First-principles data

tetragonal VRhZn intermetallic [P4/nmm, No. 129], (101) surface plane, terminated by half a plane of Rh over VZn by DFT-r2SCAN → work function φ 4.29 eV
MnIr0.5Rh0.5 [Pm-3m], random alloy by DFT-r2SCAN → average magnitude of the local Mn spin moment (atomic spheres) 3.80 Bohr magnetons, average magnitude of the local Rh spin moment (atomic spheres) 0.19 Bohr magnetons, average magnitude of the local Ir spin moment (atomic spheres) 0.11 Bohr magnetons
H-LaBO3, vacant La site (Va_La) by r2SCAN with HSE06 band edges (remark: further charges may be stable) → zero-phonon energy for electron capture at a centre of charge -2 4.34 eV, Franck–Condon relaxation energy on electron trapping by the -2 charge state 1.57 eV, average phonon energy ⟨ħω⟩ for electron trapping at a defect of charge -2 77 meV, classical electron capture barrier for charge state -2 1.22 eV, Eem (radiative e⁻ capture, initial charge -2) 2.77 eV, free-to-bound emission linewidth at 300 K (electron capture in charge state -2) 0.86 eV
triclinic Cd(CH4N2S)2(SCN)2·2H2O [P-1, No. 2], In-for-Cd substitution (In_Cd) by DD-RSH-CAM (remark: further charges may be stable) → transition level (+/−) above Ev 3.94 eV, transition level (+/−) below Ec 2.53 eV
BaSi0.625Ge0.375O3 [P212121, No. 19], disordered solid solution by DFT-HSE06 → calculated energy gap 5.87 eV
orthorhombic CsBiNb2O7 (cesium bismuth niobium oxide) [Pmc21, No. 26], (210) surface plane, terminated by O over O, O, Nb and CsBiO, from the bulk band edges by DFT-HSE06 → ionization potential (IP) 7.79 eV
rhombohedral Ba2Pt intermetallic [R-3m, No. 166], neutral vacant Pt site (Va_Pt), Pt-rich limit by r2SCAN+rVV10 → ΔEf 1.76 eV
rhombohedral PbSnTe2 (lead tin telluride) [R3m, No. 160], (01-18) surface plane, terminated by Te over Sn, from the bulk band edges by DFT-HSE06 → EA 4.10 eV
inverse perovskite Ca3SnO, (210) surface plane, terminated by CaSn over Ca2O, from the bulk band edges by DFT-HSE06 → ionization potential (IP) 3.21 eV
hexagonal ScNi5 intermetallic [P6/mmm, No. 191], (10-11) surface plane, terminated by half a plane of Ni over Ni and Ni by DFT-r2SCAN → work function φ 4.29 eV
α-YSF [P4/nmm], F on S's site, in the growth that favours it most by r2SCAN with HSE06 band edges → formation energy E_f of the defect with charge +1 for a Fermi level at the top of the valence band -1.63 eV, formation energy E_f of the defect with charge 0 for a Fermi level at the top of the valence band 0.63 eV
Cu2CdSiSe4 [I-42m], (103) surface, ending in Se over Si, from the bulk band edges by DFT-r2SCAN → EA 4.44 eV
YInSeS [R3m] by r2SCAN+rVV10 → vacuum potential jump across the isolated layer 1.83 eV, layer thickness between outermost atomic planes 4.91 Å, lattice strain on going from bulk to free-standing monolayer 0.3 %, center-to-center distance between adjacent layers in the bulk 7.70 Å, shortest interlayer contact distance d_min 3.44 Å
polar orthorhombic HfO2 [Pca21, No. 29], Sr–Ta defect pair (Sr_Hf–Ta_Hf) by PBE0 (remark: some electrons of Sr_Hf–Ta_Hf(-4) may be the host's own) → binding energy for (Sr_Hf–Ta_Hf)[4−] from Sr_Hf[2−] + Ta_Hf[2−] (> 0 is attractive) -0.10 eV
cubic TbN (terbium nitride) [Fm-3m, No. 225], (311) surface plane, terminated by half a plane of Tb over N, from the bulk band edges by DFT-r2SCAN (remark: 4f levels left out) → EA 2.14 eV
rhombohedral ScI3 (scandium iodide) [R-3, No. 148] by r2SCAN+rVV10 → E_vac − E_CBM (monolayer) 4.06 eV, layer thickness between outermost atomic planes 3.35 Å, lattice strain on going from bulk to free-standing monolayer 0.3 %, center-to-center distance between adjacent layers in the bulk 6.80 Å, shortest interlayer contact distance d_min 4.18 Å
rhombohedral Ta2CoAl3 intermetallic [R-3m, No. 166], (0001) surface plane, terminated by 3 Al over Ta and, on the other side, terminated by Ta over Co by DFT-r2SCAN → mean surface energy γ 2.66 J m⁻², average isotropic surface stress (positive = tensile) 2.5 N/m
orthorhombic ScFeSi (scandium iron silicide) [Pnma, No. 62], (001) surface plane, terminated by Sc over Si by DFT-r2SCAN → work function φ 3.55 eV
triclinic AgPdF6 (silver palladium fluoride) [P-1, No. 2], (111) surface plane, terminated by 0.5 F (out of AgPdF2) over half a plane of F, half a plane of AgPdF2, half a plane of F, 2 F, AgPdF1.5 (out of AgPdF2) and 2 F by DFT-r2SCAN → out-of-plane displacement of outer fluorine atoms (positive away from the slab centre) -0.16 Å
tetragonal K2MgH4 (potassium magnesium hydride) [I4/mmm, No. 139], Ba-for-K substitution (Ba_K), Δμ from equilibrium with the host's decomposition products by r2SCAN with HSE06 band edges → E_form (EF at midgap) -0.48 eV
Heusler Pd2MnGe [Fm-3m, No. 225], (111) surface plane, terminated by Mn over Pd by DFT-r2SCAN → work function φ 3.66 eV
MgCdTe2 [P-4m2], Cd vacancy by r2SCAN+rVV10 with HSE06 band edges (remark: further charges may be stable) → zero-phonon energy for electron capture at a centre of charge -1 1.23 eV, Franck–Condon relaxation energy on electron trapping by the -1 charge state 0.44 eV, average phonon energy ⟨ħω⟩ for electron trapping at a defect of charge -1 19 meV, lower-bound estimate of the Huang–Rhys parameter S for electron trapping in charge state -1 22.8, classical electron capture barrier for charge state -1 0.35 eV, Eem (radiative e⁻ capture, initial charge -1) 0.79 eV
cubic Ba6ZrO8 (barium zirconium oxide) [Fm-3m, No. 225] by DFT-r2SCAN → heat of formation -2.99 eV atom⁻¹
molybdenite (MoS2) [P63/mmc, No. 194], Cl–Nb defect pair (Cl_S–Nb_Mo) by DFT-HSE06 → binding energy for Fermi energy at the valence band edge (> 0 is attractive) 0.71 eV, binding energy for Fermi energy at mid-gap (> 0 is attractive) 0.71 eV, binding energy for Fermi energy at the conduction band edge (> 0 is attractive) 0.23 eV, binding energy for neutral pair from neutral constituents (> 0 is attractive) 1.60 eV